Crystal; Space group; System; Method; Result
Sn5S6Se4; Cm; Ga substituting for Sn (next to 6 S), 1 in 10; LDA; substitution energy 0.28 eV
Nb2Pd; I4/mcm; (101)-oriented surface, 9.9 Å thick; WC; theoretical band gap 0.00 eV
Cu2GeS3; Fdd2; (010)-oriented surface, 11.2 Å thick; GGA-PBEsol; ionization energy 5.09 eV
LaY5As6; C2/m; neutral As self-interstitial, 36-atom supercell, elemental reference states; r²SCAN; defect formation energy 3.17 eV